r²SCAN gives interstitial F in amorphous In-Ga-Zn oxide (In:Ga:Zn = 2:1:1) (at a site where it rests at charge -1 as a fluoride ion, with F bonded to In at 2.14 Å, Zn at 2.26 Å, Ga at 2.30 Å, Fermi level at the conduction band minimum, against ½F2) (remark: a learned potential made the glass; not checked against measurements; one site in one model; includes a lasting rearrangement of the glass) a formation energy of the defect in the -1 charge state of -3.19 eV.

RPBE on rescaled PBEsol geometries gives a free-standing (0001) nanofilm (thickness 1.19 nm) of Co (space group P63/mmc) (6 atomic planes, ordered array of 9.6 Cl adatoms per nm² on the upper surface, at 300 K, current flow in the [1-100] direction) (remark: not checked against measurements; the adsorbed atoms are so close that they probably repel and overlap; for the clean film: a lower magnetic state may have been missed) a ballistic conductance normalised by that of the bare film for the same transport direction of 0.935.

r²SCAN on r²SCAN+rVV10 geometries gives a surface Si atom (bonded to Si and 2 Ge, and to O of the adsorbate; 0.5 Å below the adsorbate-free surface's top heavy atom) beside intact adsorbed O3 on clean p(2×2)-reconstructed Si0.5Ge0.5(100) surface with asymmetric dimers (adsorbed at an areal density of 0.82/nm²) (remark: one random arrangement of the alloy; at best metastable, as a reacted form is lower) a ground-state QTAIM charge of Si of 0.94 e and a Si Bader charge (core-hole state, incl. hole charge) of 0.15 e.

r²SCAN+rVV10 predicts that a freestanding (011)-oriented ZrO2 thin film 8 cation layers thick, cut from the ferroelectric orthorhombic Pca2_1 phase (polar c axis, 1×2 supercell, 1 F⁻ adsorbed on the positive surface and as many O replaced by F on the negative surface per 76 Å² cell) (remark: not checked against measurements; it may have no barrier to the lower form; only metastable) has a d_1,2 (cation layers numbered from the P+ surface) of 1.299 Å and a d_2,3 (cation layers numbered from the P+ surface) of 2.152 Å.

HSE06 + transition-state theory with r²SCAN prefactors predicts that substitutional F at the O site in a-InGaZnO with In:Ga:Zn = 2:3:1 (site mean) (remark: a learned potential made the glass; not checked against measurements; a lower hop is often missed; one hop doesn't show how mobile it is) has a decimal logarithm of the per-second rate for F hopping to another site over the lowest barrier, charge +1, at 100 °C of -8.3, a decimal logarithm of the per-second rate for F hopping to another site over the lowest barrier, charge +1, at 250 °C of -2.2 and a decimal logarithm of the per-second rate for F hopping to another site over the lowest barrier, charge +1, at 400 °C of 1.2.

harmonic transition-state theory on r²SCAN+rVV10//rev-vdW-DF2 predicts that CH3C(O)CHC(CH2)O loss from adsorbed Ru(CH3C(O)CHC(CH2)O)(acac)2 to give Ru(acac)2* + CH3C(O)CHC(CH2)O* on Ru(10-11) (acac: acetylacetonate) (remark: the same calculation in rev-vdW-DF2 missed its lab check on barriers; close to its periodic image, so may depend on the cell's size) has a log10 of the forward rate constant in s⁻¹ at 200 °C of 1.7, a log10 of the forward rate constant in s⁻¹ at 300 °C of 3.9 and a log10 of the forward rate constant in s⁻¹ at 400 °C of 5.4.

PBEsol ΔSCF on r²SCAN+rVV10 geometries gives a C atom (in C7H17HfN2O2; bonded to 2 H, N and C; one of 2 alike) of the adsorbed product of the step O-Hf(NEtMe)3* + HCOOH → O-Hf(NEtMe)2(O2CH)* + HNEtMe (earlier: Hf(NEtMe)4 binds at O-H and loses NEtMe as HNEtMe) on α-cristobalite SiO2 (101) with silanol number αOH = 4.9 nm⁻² (single silanols) (adsorbed at an areal density of 0.61/nm²) (remark: not checked against measurements; the product may have lower forms) a C 1s chemical shift referenced to the carbon atom bonded to 2 H, N and C in the free tetrakis(ethylmethylamido)hafnium molecule of 0.03 eV.

GGA-PBEsol gives the band of the antisymmetric deformation of SiH3 bonded to Ge (mixed with the antisymmetric deformation of SiH3 bonded to Si; 2 modes per cell) at the reacting site after the step Si2H6(g) → SiH3* + SiH3* (at two bonded surface atoms (bare Si and bare Ge)) on otherwise H-passivated (110) surface of Si (1.3 nm² per periodic cell) (remark: the product may have lower forms) an intensity-weighted mean harmonic frequency of 886 cm^-1.